Computed values

| compound | system | method | remark | photon energy at which the O K-edge absorption cross section first reaches 0.25 Mb [eV] | O K-edge XAS centroid (528–548 eV) [eV] | photon energy of the 1st of 3 absorption maxima at the oxygen K edge [eV] | energy position of oxygen K-edge XANES peak 2 of 3 [eV] | energy of the 3rd of 3 absorption maxima at the oxygen K edge [eV] |
|---|---|---|---|---|---|---|---|---|
| amorphous InGaZnO4 quenched at 3 K/ps | O atom (neighbours Ga at 1.85 Å (which has 4 O), Ga at 1.88 Å (5 O), Zn at 1.94 Å (4 O)), quenched sample no. 1, free of defects, convolved with a 1 eV broadening function, energies calibrated on the observed peak of ZnO | r2SCAN with half a core hole | such values missed their lab check; a learned potential made the glass | 532.91 | 538.88 | 535.6 | 539.7 | 544.5 |